Computed values

Formula  Space group  Case  Theory  Remark  Result
monoclinic HfO2  -  defect pair of a substitutional Sr impurity at the Hf site and Li in an interstitial position, charge 0, spin 1/2, about C1 symmetry, nucleus: Sr with 7 O at 2.27 to 2.52 Å, part of the defect, 4.43 Å from the atom with the most spin  HSE06 hybrid DFT  this charge is never the stable one  ⁸⁷Sr QCC (eQV_zz/h) 80.9 MHz; asymmetry of the EFG tensor 0.85; site spin magnetisation (Voronoi-cell integration) 0.010 electrons; atomic s spin population ρ_s (PAW sphere) 0.003 electrons; p contribution to the site's PAW-sphere spin magnetisation 0.005 electrons; d-orbital spin population in the atom's PAW sphere 0.005 electrons
monoclinic ZrO2  -  defect pair of a substitutional Nb impurity at the Zr site and a substitutional Sr impurity at the Zr site, charge -2, spin 1/2, about C1 symmetry, nucleus: Sr with 7 O at 2.29 to 2.48 Å, part of the defect, 3.34 Å from the atom with the most spin  PBEsol on HSE06 geometries  -  ⁸⁷Sr QCC (eQV_zz/h) 39.0 MHz; site spin magnetisation (Voronoi-cell integration) 0.001 electrons
tetragonal SrTiO3  I4/mcm, No. 140  defect pair of a substitutional Mg impurity at the Ti site and H in an interstitial position, charge 0, spin 1/2, about C1 symmetry, nucleus: Sr with 12 O at 2.61 to 2.92 Å, 2.81 Å from the atom with the most spin  r²SCAN on HSE06 geometries  this charge is never the stable one; some of the distortion may be the host's own  ⁸⁷Sr QCC (eQV_zz/h) 15.5 MHz; site spin magnetisation (Voronoi-cell integration) -0.002 electrons